Within DFT (PBEsol), CaNbO3(OH) in P21 is found to have a largest longitudinal piezoelectric stress coefficient of 4.13 C/m², a largest longitudinal piezoelectric strain coefficient of 60.9 pC/N, a largest longitudinal piezoelectric voltage coefficient of 106.3 mV m/N, a largest piezoelectric shear coefficient of 145.7 pC/N, a hydrostatic piezoelectric coefficient of 9.9 pC/N and a largest coupling of a longitudinal thickness vibration of 31.3 %.